Simulation summary

Crystal  Space group  System  Theory  Remark  Result  experiment
δ′-NbN  P63/mmc  -  r2SCAN  without LO-TO splitting  maximum zone-center phonon frequency (no LO-TO splitting) 664 cm⁻¹  -
Ti2SiGeN4O2  P1  -  GW (G0W0 from PBE)  -  computed min. direct gap 4.366 eV  -
Ca₄BiSbO  I4mm  -  HSE06@PBE  -  computed min. direct gap 1.966 eV  -
AlAsO₄  I4̄  -  vdW-DF-C09  -  stiffness matrix element C33 44.93 GPa; stiffness matrix element C44 16.58 GPa; Poisson's ratio (Voigt–Reuss–Hill average) 0.283; polycrystalline longitudinal elastic wave velocity v_l 3.696 km/s; transverse wave speed c_T in a polycrystalline solid 2.034 km/s; Debye temperature (elastic) 274.6 K  -
GeSn₃S₅Se₃  Pm  ε_biax = -0.8% in the (001) plane  r2SCAN  -  hole effective mass (harmonic mean over directions) 0.596 m_e  -
Zr₄CN₃  Cmmm  -  MACE-MPA-0 (machine-learned potential)  -  average volume per atom 12 A^3/atom  -
HfZrSnSe₆  -  ultrathin sheet, using the HfZrTiSe₆ cell parameters  HSE06  -  valence band maximum below the vacuum level 6.0 eV  -
Ga3PAs2  Cm  +1% uniaxial strain along [010]  MACE-MPA-0 (machine-learned potential)  -  average volume per atom 23 A^3/atom  -
Ta₂O₅  Pmmn  uniaxially strained by +3% along [001]  HSE06@PBE  -  computed energy gap 4.4 eV  unstrained Ta2O5 (phase not stated): band gap 4.0 eV (approximate)
SrCa₂F₆  I4/mmm  ε_biax = +2% in the (001) plane  LDA  -  average volume per atom 14 A^3/atom  -
BiAs3Se2Te4  Imm2  on the lattice of BiP3Se2Te4  revPBE  -  electronic DOS in a window of about ±0.2 eV centered on the Fermi energy 0.537 states/eV per atom  -
ordered Ga₀.₃₇₅Al₀.₆₂₅As  P3m1  ε_biax = -2.4% in the (112̄0) plane  LDA  -  average volume per atom 22 A^3/atom  -